a-HfO2 with a surface OH coverage of 6.7 per nm², reaction GeCl4 → GeCl3* + Cl*, lateral cell area 1.19 nm², under 10 Pa of gas | transition-state theory on optB88-vdW//r2SCAN+rVV10 (remark: r2SCAN+rVV10 missed its lab check on sticking probabilities; a higher saddle may lie on the way; a lower path may exist; one patch of a glass that a learned potential made; the product can fall back, so it assumes a further step that takes 1 s; with estimated vibrations) | lg(r_net / s⁻¹) per site, competing pathways excluded, T = 150 °C: 0.6 | lg(r_net / s⁻¹) per site, competing pathways excluded, T = 250 °C: -2.2 | lg(r_net / s⁻¹) per site, competing pathways excluded, T = 350 °C: -4.1 | lg(r_net / s⁻¹) per site, competing pathways excluded, T = 450 °C: -5.4
bare W(110) slab, MoF6 adsorbed on a full inhibitor layer of butylphosphonic acid (bound by BuPO3H2 → PC4H10O3* + ½ H2; 5.4 per nm²), less one molecule per cell,, 1.48 nm² supercell | transition-state theory on r2SCAN+rVV10 (remark: not checked against measurements; the reference layer relaxed to a lower form; with estimated vibrations) | Arrhenius Ea for molecular desorption at 400 °C: 3.74 eV | log10(A_des / s⁻¹) for molecular desorption at 400 °C: 16.6 | log10 of the molecular desorption rate constant in s⁻¹ at 250 °C: -19.5 | log10 of the molecular desorption rate constant in s⁻¹ at 400 °C: -11.4 | log10 of the molecular desorption rate constant in s⁻¹ at 550 °C: -6.3
bare Cu(111), reaction AlMe2(OiPr) → C5H12AlO* + H* (by C-H scission; AlMe2(OiPr) = isopropoxodimethylaluminium) at a full inhibitor layer of acetylacetone (enol) (bound by Hacac → C5H7O2* + ½ H2; 2.7 per nm²), 1.48 nm² cell, gas at 10 Pa | transition-state theory on optB88-vdW//r2SCAN+rVV10 (remark: not checked against measurements; the inhibitors move aside, over an unknown barrier; with estimated vibrations) | log10 of the rate constant from the adsorbed state in s⁻¹ at 250 °C: -7.3
bare Ru(0001) slab, tricarbonyl(trimethylenemethane)ruthenium adsorbed on a full inhibitor layer of (dimethylamino)dimethyl(octyl)silane (bound by SiMe2(nOct)(NMe2) → SiC12H28N* + ½ H2; 1.9 per nm²), less one molecule per cell,, 1.57 nm² supercell | transition-state theory on r2SCAN+rVV10 (remark: not checked against measurements; it binds more strongly between the inhibitors; the reference layer relaxed to a lower form; with estimated vibrations) | log10 of the molecular desorption rate constant in s⁻¹ at 150 °C: 12.9
amorphous SiO2 with 4.1 OH per nm², reaction O-H* + Cu(hfac)2 → O-Cu(hfac)* + Hhfac (Cu(hfac)2 = bis(hexafluoroacetylacetonato)copper) at a full inhibitor layer of (dimethylamino)trimethylsilane (bound by SiMe3(NMe2) + H* → SiC3H9* + C2H7N; 2.8 per nm²), 1.45 nm² cell, gas at 10 Pa | transition-state theory on optB88-vdW//r2SCAN+rVV10 (remark: not checked against measurements; crowded by its periodic images; one patch of a glass that a learned potential made; the slab has a lower form; with estimated vibrations) | Arrhenius activation energy for reaction from the adsorbed state (250 °C): 2.04 eV | log10 of the rate constant from the adsorbed state in s⁻¹ at 250 °C: -8.0
TiN(100) (clean surface), reaction [CH3O]* + Ru(tmm)(CO)3 → [CH3O]Ru(tmm)(CO)2* + CO (Ru(tmm)(CO)3 = tricarbonyl(trimethylenemethane)ruthenium) at a full inhibitor layer of trimethoxy(phenyl)silane (bound by SiPh(OMe)3 → SiC8H11O2* + CH3O*; 1.1 per nm²), lateral cell area 1.78 nm², under 10 Pa of gas | transition-state theory on optB88-vdW//r2SCAN+rVV10 (remark: not checked against measurements; from a constrained structure, not a true saddle; with estimated vibrations) | lg(r_net / s⁻¹) per site, competing pathways excluded, T = 150 °C: -14.0 | lg(r_net / s⁻¹) per site, competing pathways excluded, T = 250 °C: -11.9 | lg(r_net / s⁻¹) per site, competing pathways excluded, T = 350 °C: -10.4
amorphous WO3 with 4.1 OH per nm² (a model of tungsten's native oxide), reaction O-H* + HfCl4 → O-HfCl3* + HCl at a full inhibitor layer of trimethoxy(propyl)silane (bound by Si(nPr)(OMe)3 + H* → SiC5H13O2* + CH4O; 2.0 per nm²), 1.46 nm² cell | rev-vdW-DF2//r2SCAN+rVV10 (remark: not checked against measurements; a higher saddle may lie on the way; an unconfirmed saddle; one patch of a glass that a learned potential made) | TS energy relative to separated reactants: 0.57 eV | ΔE‡ (from the adsorbed state): 1.30 eV | transition-state destabilization by the inhibitor (positive if raised), inhibited minus uninhibited surface at their respective best sites: 1.17 eV
amorphous Al2O3 with 7.2 OH per nm², H2 adsorbed on a full inhibitor layer of butanoic acid (bound by nPrCOOH + OH* → C4H7O2* + H2O; 4.5 per nm²), 1.11 nm² cell | HSE06-D3(BJ)//r2SCAN+rVV10 (remark: r2SCAN+rVV10 missed its lab check on layers' densities and losses; one patch of a glass that a learned potential made; the reference surface relaxed to a lower form; the slab has a lower form) | non-dissociative adsorption energy (negative if bound): -0.08 eV
Cl/Si0.5Ge0.5(100)-(2×1) (two Cl per dimer, one on each atom), reaction Cl* + PH2(tBu) → PH(tBu)* + HCl (PH2(tBu) = (tert-butyl)phosphine), 1.22 nm² supercell | optB88-vdW//r2SCAN+rVV10 (remark: r2SCAN+rVV10 missed its lab check on barriers; one random arrangement of the alloy) | TS energy relative to separated reactants: 0.31 eV | largest local barrier along the path, from an on-path minimum: 0.79 eV
bare Mo(110) slab, reaction [C5H13O2Si]* + Mo(CO)6 → [C5H13O2Si]Mo(CO)5* + CO at a full inhibitor layer of trimethoxy(propyl)silane (bound by Si(nPr)(OMe)3 → SiC5H13O2* + CH2O* + ½ H2; 2.0 per nm²), lateral cell area 1.54 nm², under 10 Pa of gas | transition-state theory on r2SCAN+rVV10 (remark: not checked against measurements; from a constrained structure, not a true saddle; the top may be a constrained point on the way into the layer; with estimated vibrations) | Arrhenius activation energy for reaction from the adsorbed state (250 °C): 0.63 eV | log10(ν / s⁻¹) of the reaction out of the adsorbed state at 250 °C: 9.4 | log10 of the rate constant from the adsorbed state in s⁻¹ at 250 °C: 3.3 | log10 of the reactive sticking coefficient at 250 °C: -9.1